Simulation summary

H-passivated Si(110) surface, one H on each outermost Si atom, against amorphous SiO₂ with an OH density of 4.1 per nm², initial uptake of Ge2H6 with no inhibitor, 10 Pa precursor partial pressure by transition-state theory on ωB97M-V//r2SCAN+rVV10 (no better than guessing on published processes) (remark: r2SCAN+rVV10 missed its lab check on sticking probabilities; first steps on ideal surfaces, not a film's selectivity; one patch of a glass that a learned potential made; the slab has a lower form; this approach missed its lab check on selectivity; uptake on H-terminated Si(110) is rough) -> decimal logarithm of the uptake-rate ratio H:Si(110) to SiO₂ at 400 °C -7.9, decimal logarithm of the uptake-rate ratio H:Si(110) to SiO₂ at 500 °C -7.5, decimal logarithm of the uptake-rate ratio H:Si(110) to SiO₂ at 600 °C -6.5